* NiCu₇ (Fm-3m, no. 225), neutral nickel vacancy defect, Ni-rich limit, 32-atom supercell: LDA (remark: doubtful: it includes the strain energy of another functional's geometry) defect formation energy 1.47 eV
* ZnMgSi₂O₆ (R3, no. 146): HSE06@PBE theoretical E_g 5.91 eV